Simulation summary

Compound	Symmetry	System	Theory	Remark	Result
orthorhombic Ni2Si	-	(111) surface orientation, in-plane transport direction orthogonal to [1-10], no grain boundaries, purely diffuse surface scattering	r²SCAN + a Boltzmann size-effect model	not checked against measurements; its bulk resistivity comes from a calculation that missed its lab check	square-wire resistivity at 295 K (5 nm wide) 44.4 μΩ cm; square-wire resistivity at 295 K (10 nm wide) 31.9 μΩ cm; square-wire resistivity at 295 K (20 nm wide) 25.6 μΩ cm
L10 AuCu	-	single-crystalline, (111) top surface, I ∥ [1-10], specularity parameter p = 0 at all surfaces	RPBE + a Boltzmann size-effect model	not checked against measurements; its bulk resistivity comes from a calculation that missed its lab check; the lattice has imaginary phonons at 295 K in one or more functionals	square-wire resistivity at 295 K (5 nm wide) 20.3 μΩ cm; square-wire resistivity at 295 K (10 nm wide) 11.7 μΩ cm; square-wire resistivity at 295 K (20 nm wide) 7.39 μΩ cm
Heusler MgNi2In	Fm-3m	(001) top surface, current along [110], single crystal with fully diffuse surfaces	r²SCAN + a Boltzmann size-effect model	not checked against measurements; its bulk resistivity comes from a calculation that missed its lab check	square-wire resistivity at 295 K (5 nm wide) 24.0 μΩ cm; square-wire resistivity at 295 K (10 nm wide) 15.2 μΩ cm; square-wire resistivity at 295 K (20 nm wide) 10.8 μΩ cm
Rh3Nb	P6_3/mmc	single-crystalline, (0001) top surface, I ∥ [11-20], specularity parameter p = 0 at all surfaces	r²SCAN + a Boltzmann size-effect model	not checked against measurements; its bulk resistivity comes from a calculation that missed its lab check	square-wire resistivity at 295 K (5 nm wide) 29.4 μΩ cm; square-wire resistivity at 295 K (10 nm wide) 20.4 μΩ cm; square-wire resistivity at 295 K (20 nm wide) 15.7 μΩ cm
CsCl-type AgLi	Pm-3m	orientation-averaged, single crystal, diffuse surface scattering (p = 0)	r²SCAN + a Boltzmann size-effect model	not checked against measurements; its bulk resistivity comes from a calculation that missed its lab check	square-wire resistivity at 295 K (5 nm wide) 27.4 μΩ cm; square-wire resistivity at 295 K (10 nm wide) 17.5 μΩ cm; square-wire resistivity at 295 K (20 nm wide) 12.4 μΩ cm; square-wire resistivity at 295 K (50 nm wide) 9.38 μΩ cm
rocksalt SnAs	-	orientation-averaged, single crystal, diffuse surface scattering (p = 0)	RPBE + a Boltzmann size-effect model	not checked against measurements; its bulk resistivity comes from a calculation that missed its lab check; the phonons aren't converged	square-wire resistivity at 295 K (5 nm wide) 32.3 μΩ cm; square-wire resistivity at 295 K (10 nm wide) 21.4 μΩ cm; square-wire resistivity at 295 K (20 nm wide) 16.1 μΩ cm; square-wire resistivity at 295 K (50 nm wide) 13.2 μΩ cm
YAu2Si2	I4/mmm	averaged over orientations, single crystal with fully diffuse surfaces	RPBE + a Boltzmann size-effect model	not checked against measurements; its bulk resistivity comes from a calculation that missed its lab check	square-wire resistivity at 295 K (5 nm wide) 52.7 μΩ cm; square-wire resistivity at 295 K (10 nm wide) 35.6 μΩ cm; square-wire resistivity at 295 K (20 nm wide) 27.0 μΩ cm; square-wire resistivity at 295 K (50 nm wide) 22.0 μΩ cm
V3B2	P4/mbm	(110) surface orientation, in-plane transport direction orthogonal to [001], no grain boundaries, purely diffuse surface scattering	r²SCAN + a Boltzmann size-effect model	not checked against measurements; its bulk resistivity comes from a calculation that missed its lab check	square-wire resistivity at 295 K (5 nm wide) 52.3 μΩ cm; square-wire resistivity at 295 K (10 nm wide) 31.9 μΩ cm; square-wire resistivity at 295 K (20 nm wide) 21.5 μΩ cm
L12 Au3Cu	-	(111) surface orientation, in-plane transport direction orthogonal to [10-1], no grain boundaries, purely diffuse surface scattering	r²SCAN + a Boltzmann size-effect model	not checked against measurements; its bulk resistivity comes from a calculation that missed its lab check	square-wire resistivity at 295 K (5 nm wide) 24.9 μΩ cm; square-wire resistivity at 295 K (10 nm wide) 15.0 μΩ cm; square-wire resistivity at 295 K (20 nm wide) 9.96 μΩ cm
Li	Fm-3m	single-crystalline, (001) top surface, I ∥ [110], specularity parameter p = 0 at all surfaces	r²SCAN + a Boltzmann size-effect model	not checked against measurements	square-wire resistivity at 295 K (5 nm wide) 26.5 μΩ cm; square-wire resistivity at 295 K (10 nm wide) 17.8 μΩ cm; square-wire resistivity at 295 K (20 nm wide) 13.3 μΩ cm
RuLu	Pm-3m	(001) surface orientation, in-plane transport direction orthogonal to [100], no grain boundaries, purely diffuse surface scattering	r²SCAN + a Boltzmann size-effect model	not checked against measurements; its bulk resistivity comes from a calculation that missed its lab check	square-wire resistivity at 295 K (5 nm wide) 16.7 μΩ cm; square-wire resistivity at 295 K (10 nm wide) 11.8 μΩ cm; square-wire resistivity at 295 K (20 nm wide) 9.27 μΩ cm
Nb2B3	Cmcm	orientation-averaged, single crystal, diffuse surface scattering (p = 0)	PBEsol + a Boltzmann size-effect model	not checked against measurements; its bulk resistivity comes from a calculation that missed its lab check	square-wire resistivity at 295 K (5 nm wide) 33.4 μΩ cm; square-wire resistivity at 295 K (10 nm wide) 22.2 μΩ cm; square-wire resistivity at 295 K (20 nm wide) 16.4 μΩ cm; square-wire resistivity at 295 K (50 nm wide) 13.1 μΩ cm
Zn5Ca	P6/mmm	(11-20) surface orientation, in-plane transport direction orthogonal to [0001], no grain boundaries, purely diffuse surface scattering	r²SCAN + a Boltzmann size-effect model	not checked against measurements; its bulk resistivity comes from a calculation that missed its lab check	square-wire resistivity at 295 K (5 nm wide) 37.7 μΩ cm; square-wire resistivity at 295 K (10 nm wide) 25.4 μΩ cm; square-wire resistivity at 295 K (20 nm wide) 19.4 μΩ cm
Mo3Al8	C2/m	orientation-averaged, single crystal, diffuse surface scattering (p = 0)	r²SCAN with spin–orbit coupling + a Boltzmann size-effect model	not checked against measurements; its bulk resistivity comes from a calculation that missed its lab check; it has a gap in HSE06, so may be no metal	square-wire resistivity at 295 K (5 nm wide) 1390 μΩ cm; square-wire resistivity at 295 K (10 nm wide) 857 μΩ cm; square-wire resistivity at 295 K (20 nm wide) 568 μΩ cm; square-wire resistivity at 295 K (50 nm wide) 374 μΩ cm
Mg2Rh	I4/mmm	(100) top surface, current along [010], single crystal with fully diffuse surfaces	r²SCAN + a Boltzmann size-effect model	not checked against measurements; its bulk resistivity comes from a calculation that missed its lab check	square-wire resistivity at 295 K (5 nm wide) 41.3 μΩ cm; square-wire resistivity at 295 K (10 nm wide) 24.1 μΩ cm; square-wire resistivity at 295 K (20 nm wide) 15.3 μΩ cm
B2 RuGa	Pm-3m	(110) top surface, current in that plane and perpendicular to [001], single crystal with fully diffuse surfaces	r²SCAN + a Boltzmann size-effect model	not checked against measurements; its bulk resistivity comes from a calculation that missed its lab check	square-wire resistivity at 295 K (5 nm wide) 22.1 μΩ cm; square-wire resistivity at 295 K (10 nm wide) 16.0 μΩ cm; square-wire resistivity at 295 K (20 nm wide) 13.0 μΩ cm
Pt5Ca	P6/mmm	single-crystalline, (10-10) top surface, I ∥ [0001], specularity parameter p = 0 at all surfaces	r²SCAN + a Boltzmann size-effect model	not checked against measurements; its bulk resistivity comes from a calculation that missed its lab check	square-wire resistivity at 295 K (5 nm wide) 20.4 μΩ cm; square-wire resistivity at 295 K (10 nm wide) 17.3 μΩ cm; square-wire resistivity at 295 K (20 nm wide) 15.4 μΩ cm
Rh2Si	Pnma	single-crystalline, (110) top surface, I ∥ [1-10], specularity parameter p = 0 at all surfaces	r²SCAN + a Boltzmann size-effect model	not checked against measurements; its bulk resistivity comes from a calculation that missed its lab check	square-wire resistivity at 295 K (5 nm wide) 91.5 μΩ cm; square-wire resistivity at 295 K (10 nm wide) 75.9 μΩ cm; square-wire resistivity at 295 K (20 nm wide) 68.3 μΩ cm
In3Pd2	P-3m1	single-crystalline, (10-10) top surface, I ∥ [-12-10], specularity parameter p = 0 at all surfaces	r²SCAN + a Boltzmann size-effect model	not checked against measurements; its bulk resistivity comes from a calculation that missed its lab check	square-wire resistivity at 295 K (5 nm wide) 32.7 μΩ cm; square-wire resistivity at 295 K (10 nm wide) 20.1 μΩ cm; square-wire resistivity at 295 K (20 nm wide) 13.7 μΩ cm
Rh3W	P6_3/mmc	single-crystalline, (0001) top surface, I ∥ [11-20], specularity parameter p = 0 at all surfaces	r²SCAN + a Boltzmann size-effect model	not checked against measurements; its bulk resistivity comes from a calculation that missed its lab check	square-wire resistivity at 295 K (5 nm wide) 46.4 μΩ cm; square-wire resistivity at 295 K (10 nm wide) 34.8 μΩ cm; square-wire resistivity at 295 K (20 nm wide) 28.8 μΩ cm
Pd2YSi2	I4/mmm	(001) surface orientation, in-plane transport direction orthogonal to [100], no grain boundaries, purely diffuse surface scattering	r²SCAN + a Boltzmann size-effect model	not checked against measurements; its bulk resistivity comes from a calculation that missed its lab check	square-wire resistivity at 295 K (5 nm wide) 55.6 μΩ cm; square-wire resistivity at 295 K (10 nm wide) 37.7 μΩ cm; square-wire resistivity at 295 K (20 nm wide) 28.8 μΩ cm
AlZr2	I4/mcm	(110) surface orientation, in-plane transport direction orthogonal to [001], no grain boundaries, purely diffuse surface scattering	r²SCAN + a Boltzmann size-effect model	not checked against measurements; its bulk resistivity comes from a calculation that missed its lab check	square-wire resistivity at 295 K (5 nm wide) 75.8 μΩ cm; square-wire resistivity at 295 K (10 nm wide) 63.7 μΩ cm; square-wire resistivity at 295 K (20 nm wide) 57.8 μΩ cm
CrB-type AlHf	-	orientation-averaged, single crystal, diffuse surface scattering (p = 0)	PBEsol + a Boltzmann size-effect model	not checked against measurements; its bulk resistivity comes from a calculation that missed its lab check	square-wire resistivity at 295 K (5 nm wide) 70.7 μΩ cm; square-wire resistivity at 295 K (10 nm wide) 52.8 μΩ cm; square-wire resistivity at 295 K (20 nm wide) 44.1 μΩ cm; square-wire resistivity at 295 K (50 nm wide) 39.3 μΩ cm
beta1-ZnNi	-	(100) surface orientation, in-plane transport direction orthogonal to [010], no grain boundaries, purely diffuse surface scattering	r²SCAN + a Boltzmann size-effect model	not checked against measurements; its bulk resistivity comes from a calculation that missed its lab check	square-wire resistivity at 295 K (5 nm wide) 15.2 μΩ cm; square-wire resistivity at 295 K (10 nm wide) 8.93 μΩ cm; square-wire resistivity at 295 K (20 nm wide) 5.73 μΩ cm
ScNiAl2	Cmcm	(110) surface orientation, in-plane transport direction orthogonal to [1-10], no grain boundaries, purely diffuse surface scattering	r²SCAN + a Boltzmann size-effect model	not checked against measurements; its bulk resistivity comes from a calculation that missed its lab check	square-wire resistivity at 295 K (5 nm wide) 69.7 μΩ cm; square-wire resistivity at 295 K (10 nm wide) 48.1 μΩ cm; square-wire resistivity at 295 K (20 nm wide) 36.5 μΩ cm
B2 MgAu	Pm-3m	averaged over orientations, single crystal with fully diffuse surfaces	RPBE + a Boltzmann size-effect model	not checked against measurements; its bulk resistivity comes from a calculation that missed its lab check	square-wire resistivity at 295 K (5 nm wide) 24.2 μΩ cm; square-wire resistivity at 295 K (10 nm wide) 15.1 μΩ cm; square-wire resistivity at 295 K (20 nm wide) 10.4 μΩ cm; square-wire resistivity at 295 K (50 nm wide) 7.70 μΩ cm
orthorhombic MoB	-	(110) surface orientation, in-plane transport direction orthogonal to [001], no grain boundaries, purely diffuse surface scattering	r²SCAN + a Boltzmann size-effect model	not checked against measurements; its bulk resistivity comes from a calculation that missed its lab check	square-wire resistivity at 295 K (5 nm wide) 30.8 μΩ cm; square-wire resistivity at 295 K (10 nm wide) 21.6 μΩ cm; square-wire resistivity at 295 K (20 nm wide) 17.0 μΩ cm
ScNi	Pm-3m	(110) top surface, current along [001], single crystal with fully diffuse surfaces	r²SCAN + a Boltzmann size-effect model	not checked against measurements; its bulk resistivity comes from a calculation that missed its lab check	square-wire resistivity at 295 K (5 nm wide) 16.3 μΩ cm; square-wire resistivity at 295 K (10 nm wide) 12.5 μΩ cm; square-wire resistivity at 295 K (20 nm wide) 10.4 μΩ cm
InCuPt2	P4/mmm	single-crystalline, (111) top surface, I ∥ [10-1], specularity parameter p = 0 at all surfaces	r²SCAN + a Boltzmann size-effect model	not checked against measurements; its bulk resistivity comes from a calculation that missed its lab check	square-wire resistivity at 295 K (5 nm wide) 37.9 μΩ cm; square-wire resistivity at 295 K (10 nm wide) 22.4 μΩ cm; square-wire resistivity at 295 K (20 nm wide) 14.6 μΩ cm
Al2IrLi	Fm-3m	orientation-averaged, single crystal, diffuse surface scattering (p = 0)	r²SCAN + a Boltzmann size-effect model	not checked against measurements; its bulk resistivity comes from a calculation that missed its lab check	square-wire resistivity at 295 K (5 nm wide) 26.6 μΩ cm; square-wire resistivity at 295 K (10 nm wide) 18.1 μΩ cm; square-wire resistivity at 295 K (20 nm wide) 13.8 μΩ cm; square-wire resistivity at 295 K (50 nm wide) 11.3 μΩ cm
Ni2YSi2	I4/mmm	single-crystalline, (001) top surface, I ∥ [100], specularity parameter p = 0 at all surfaces	r²SCAN + a Boltzmann size-effect model	not checked against measurements; its bulk resistivity comes from a calculation that missed its lab check	square-wire resistivity at 295 K (5 nm wide) 47.8 μΩ cm; square-wire resistivity at 295 K (10 nm wide) 34.2 μΩ cm; square-wire resistivity at 295 K (20 nm wide) 27.3 μΩ cm
4H hexagonal Ag	-	single-crystalline, (0001) top surface, I ∥ [11-20], specularity parameter p = 0 at all surfaces	r²SCAN + a Boltzmann size-effect model	not checked against measurements	square-wire resistivity at 295 K (5 nm wide) 13.4 μΩ cm; square-wire resistivity at 295 K (10 nm wide) 8.03 μΩ cm; square-wire resistivity at 295 K (20 nm wide) 5.19 μΩ cm